Simulation summary

tantalum pentoxide (Pmmn), substitutional nitrogen impurity at the oxygen site (site 3 of 3), 5% N
functional: HSE06@PBE
remark: doubtful
theoretical width of the largest electronic gap close to EF: 2.430 eV
experimental value: undoped Ta2O5 (phase not stated): band gap 4.2 eV (300 K)

double perovskite NbScBa2O6, substitutional lanthanum impurity at the scandium site, 1 in 4
functional: SCAN
theoretical width of the largest electronic gap close to EF: 3.052 eV
theoretical ε(lowest unoccupied) − ε(highest occupied): 3.052 eV

MgHgZn3S5 (Cm), neutral Mg-on-Zn antisite (site 2 of 3), 30-atom cell
functional: HSE06@PBE
theoretical width of the largest electronic gap close to EF: 2.109 eV
theoretical ε(lowest unoccupied) − ε(highest occupied): 2.109 eV

NbTaY2O8 (C2), neutral oxygen monovacancy (site 4 of 4), 24-atom cell
functional: HSE06@PBE
theoretical width of the largest electronic gap close to EF: 3.478 eV
theoretical ε(lowest unoccupied) − ε(highest occupied): 2.020 eV

Zn3S2Se (P3m1)
functional: SCAN
theoretical width of the largest electronic gap close to EF: 2.107 eV
theoretical ε(lowest unoccupied) − ε(highest occupied): 2.107 eV

zinc-blende gallium phosphide (F-43m), neutral gallium-on-phosphorus antisite, 32-atom cell
functional: PBE+D3(BJ)
remark: doubtful: the moment doesn't fit the electron count, so bands are partly filled on this k-mesh
theoretical width of the largest electronic gap close to EF: 0.952 eV
theoretical ε(lowest unoccupied) − ε(highest occupied): 0.000 eV
experimental value: GaP (F-43m): band gap 2.25 eV (p-type)

ScGe2SbTe5 (P3m1), substitutional hafnium impurity at the scandium site, 1 in 4
functional: rev-vdW-DF2
theoretical width of the largest electronic gap close to EF: 0.388 eV
theoretical ε(lowest unoccupied) − ε(highest occupied): 0.000 eV

Al6P5As (P3m1)
functional: PBEsol0
theoretical width of the largest electronic gap close to EF: 2.582 eV
theoretical ε(lowest unoccupied) − ε(highest occupied): 2.582 eV